r2SCAN run on Cu3Pd in No. 194 finished: volumetric mass density = 9.96 g/cc, decomposition energy (negative if stable) = 11 meV atom⁻¹, crystal binding energy relative to isolated atoms = 4.04 eV per atom, electronic DOS g(EF) = 0.35 per eV per atom
r2SCAN run on orthorhombic Ru2Ge3 finished: volumetric mass density = 9.19 g/cc, decomposition energy (negative if stable) = -85 meV atom⁻¹, crystal binding energy relative to isolated atoms = 5.17 eV per atom [experimental value: density = 9.23 g/cm³ (orthorhombic Ru2Ge3 type, X-ray density)]
r2SCAN run on InBi2TlLi8O12 in No. 3 finished: volumetric mass density = 6.46 g/cc, decomposition energy (negative if stable) = 20 meV atom⁻¹, crystal binding energy relative to isolated atoms = 3.96 eV per atom
r2SCAN run on ordered Mg0.75Zn0.25S in No. 31 finished: volumetric mass density = 2.53 g/cc, decomposition energy (negative if stable) = 24 meV atom⁻¹, crystal binding energy relative to isolated atoms = 3.77 eV per atom
r2SCAN run on CuNa15Si16O16N16 in No. 1, spin-restricted finished: volumetric mass density = 3.02 g/cc, crystal binding energy relative to isolated atoms = 5.26 eV per atom
r2SCAN+rVV10 run on AlCa3LiAs2S2 in No. 14 finished: volumetric mass density = 3.12 g/cc, decomposition energy (negative if stable) = -26 meV atom⁻¹, crystal binding energy relative to isolated atoms = 4.39 eV per atom
r2SCAN run on 4H-SiC finished: volumetric mass density = 3.22 g/cc, decomposition energy (negative if stable) = -299 meV atom⁻¹, crystal binding energy relative to isolated atoms = 6.44 eV per atom [experimental value: density = 3.2 g/cm³ (4H); SiC (phase not stated): cohesive energy = 283 kcal/mol (heat of vaporization)]
r2SCAN run on Pd8Fe in No. 71 finished: volumetric mass density = 11.38 g/cc, decomposition energy (negative if stable) = 17 meV atom⁻¹, crystal binding energy relative to isolated atoms = 4.25 eV per atom, electronic DOS g(EF) = 0.91 per eV per atom
r2SCAN+U+rVV10 run on Mo9Ni5O32 in No. 3 finished: volumetric mass density = 5.43 g/cc, decomposition energy (negative if stable) = 43 meV atom⁻¹
r2SCAN run on Ir24Ge2O3 in No. 2 finished: volumetric mass density = 19.13 g/cc, decomposition energy (negative if stable) = 100 meV atom⁻¹, crystal binding energy relative to isolated atoms = 6.65 eV per atom, electronic DOS g(EF) = 0.68 per eV per atom
r2SCAN+rVV10 run on PoO4Te in No. 62 finished: volumetric mass density = 7.03 g/cc, decomposition energy (negative if stable) = 13 meV atom⁻¹, crystal binding energy relative to isolated atoms = 3.85 eV per atom
r2SCAN run on BiY2TlO7 in No. 5 finished: volumetric mass density = 7.51 g/cc, crystal binding energy relative to isolated atoms = 5.19 eV per atom
r2SCAN run on Fe4MnTe4 in No. 25 finished: volumetric mass density = 6.20 g/cc, crystal binding energy relative to isolated atoms = 3.57 eV per atom
r2SCAN+rVV10 run on Th3C4As in I-42m finished: volumetric mass density = 8.88 g/cc, decomposition energy (negative if stable) = 148 meV atom⁻¹, crystal binding energy relative to isolated atoms = 7.20 eV per atom, electronic DOS g(EF) = 0.61 per eV per atom
r2SCANh run on CaY8Mn7O24 in P-1 finished: volumetric mass density = 5.53 g/cc, decomposition energy (negative if stable) = 26 meV atom⁻¹
r2SCANh run on Sn15MoGe8Si7As in No. 1 finished: volumetric mass density = 5.12 g/cc, decomposition energy (negative if stable) = 230 meV atom⁻¹
r2SCAN+rVV10 run on PbBaS2 in No. 14 finished: volumetric mass density = 5.57 g/cc, decomposition energy (negative if stable) = 0 meV atom⁻¹, crystal binding energy relative to isolated atoms = 4.43 eV per atom
r2SCAN+rVV10 run on Pt3Te2 in No. 155 finished: volumetric mass density = 13.33 g/cc, crystal binding energy relative to isolated atoms = 4.92 eV per atom, electronic DOS g(EF) = 0.30 per eV per atom
r2SCAN+rVV10 run on Al3Ir4CsGe in No. 129 finished: volumetric mass density = 10.95 g/cc, crystal binding energy relative to isolated atoms = 5.91 eV per atom, electronic DOS g(EF) = 0.277 per eV per atom
r2SCAN run on Ga2Ni12FeSb in No. 139 finished: volumetric mass density = 9.30 g/cc, decomposition energy (negative if stable) = 19 meV atom⁻¹, crystal binding energy relative to isolated atoms = 4.48 eV per atom, electronic DOS g(EF) = 0.70 per eV per atom
r2SCAN+rVV10 run on Cd2Sb3I in No. 15 finished: volumetric mass density = 6.02 g/cc, decomposition energy (negative if stable) = -5 meV atom⁻¹, crystal binding energy relative to isolated atoms = 2.31 eV per atom
r2SCAN run on La3AlSe6 in Cmc21 finished: volumetric mass density = 5.14 g/cc, decomposition energy (negative if stable) = 6 meV atom⁻¹, crystal binding energy relative to isolated atoms = 5.08 eV per atom
PBEsol run on Ta2Ga9Ca8CsSi6TeO42 in No. 5 finished: volumetric mass density = 4.62 g/cc, decomposition energy (negative if stable) = 24 meV atom⁻¹
r2SCAN run on GeMoO5 in No. 85 finished: volumetric mass density = 4.73 g/cc, decomposition energy (negative if stable) = 56 meV atom⁻¹, crystal binding energy relative to isolated atoms = 5.29 eV per atom